First-principles data

Task: estimate the DFT (PBEsol) result for V6RhGa [Pm-3].
Answer: density of states within about 0.2 eV of the Fermi level 1.101 states/eV per atom, shear modulus (Hill average) 96.52 GPa, Young's modulus (Hill average) 251.3 GPa, elastic constant C11 367.7 GPa, elastic constant C12 133.1 GPa and elastic constant C44 84.72 GPa

Task: estimate the DFT (PBEsol) result for FeCuS [P4/nmm] (remark: doubtful; without LO-TO splitting).
Answer: highest zone-center phonon frequency 419 cm-1

Task: estimate the DFT (LDA) result for AlVO4 [F-43m].
Answer: lowest optical phonon at the zone centre (negative if imaginary) -46.61 cm⁻¹

Q: What does PET-OMat-S+D3(BJ) (machine-learned potential) give for ordered LiIn0.5Ga0.5S1.5Se0.5 [P1]?
A: The shear modulus (Hill average) is 18.83 GPa, the Young's modulus (Hill average) is 49.39 GPa, the highest zone-centre vibration of the computed cell is 411.8 cm⁻¹, the energy of mixing from Li2In2S3Se and Li2Ga2S3Se in the C2 structure is 1.002 meV/atom, the Poisson's ratio (Hill average) is 0.311 and the longitudinal speed of sound in a polycrystal is 4.375 km/s.

Q: What does r2SCAN+SOC give for Cu2HgGeTe2SSe [Cm]?
A: The volume is 25.0 Å³/atom.

Task: estimate the vdW-DF-C09 result for Ba4Ag [Pm-3m].
Answer: formation energy 0.13 eV/atom

Task: estimate the DFT (r2SCAN) result for MnRu2Bi [Fm-3m].
Answer: lowest optical phonon at the zone centre (negative if imaginary) 163.3 cm⁻¹

Task: estimate the DFT (PBEsol) result for Li3BiSe3S [Cm] (remark: doubtful).
Answer: static dielectric constant 15.2

Task: estimate the DFT (PBEsol) result for CaTiO3 [R-3].
Answer: mean electronic relative permittivity 4.744, long-wavelength refractive index (mean over directions) 2.178 and birefringence (extraordinary less ordinary index) -0.241
In experiments on CaTiO3 (Pnma), the electronic permittivity is 6 (300 K). In experiments on CaTiO3 (perovskite, Pnma), the refractive index is 2.34 (at 589 nm). In experiments on CaTiO3 (perovskite, orthorhombic, Pnma), the size of the birefringence is 0.002 (single crystal, at 589 nm).

Task: estimate the DFT (r2SCAN) result for Ga4Cd [C2/m] (remark: doubtful: it relaxed to a cell whose proportions differ from the given one's by over 8%).
Answer: density of states within about 0.2 eV of the Fermi level 0.290 states/eV per atom, Drude plasma energy (mean over directions) 6.322 eV and resistivity times mean free path, ρλ (mean over directions) 13.55 10⁻¹⁶ Ω m²

Task: estimate the DFT (r2SCAN) result for ZnAg5 [P4/mmm].
Answer: resistivity from phonons at 300 K (in the basal plane) 3.392 μΩ cm, resistivity from phonons at 300 K (along c) 3.233 μΩ cm, electron-phonon coupling constant λ 0.219 and electrons' mean free path at 300 K 29.40 nm

Q: What does DFT (PBEsol) give for α-Ti [P63/mmc] (-2% uniaxial strain along [0001])?
A: The lattice constant a is 2.920 Å, the lattice constant c is 4.494 Å, the density is 4.789 g/cm³, the mean distance to the nearest neighbour is 2.809 Å, the shortest distance from Ti to its first shell of neighbours is 2.809 Å and the longest distance from Ti to its first shell of neighbours is 2.920 Å.
In the lab, unstrained Ti (hcp, P63/mmc) shows a = 2.95, c = 4.71 Å and a density of 4.507 g/cm³ (293 K).